Simulation summary

At the HSE06 hybrid DFT level, In4AsP3 (I-42m) shows a hole Fermi surface complexity factor (HSE06) of 1.9, a smallest principal hole effective mass (HSE06) of 0.50 m_e, a m$_{h}$* in the heaviest direction (HSE06) of 0.50 m_e, a minimum vertical separation between the two highest valence bands near the VBM (HSE06) of 0.00 eV, an assured N$_{v}$*K* for holes (HSE06) of 1.9 and an assured HSE06 hole DOS effective mass of 0.77 m_e.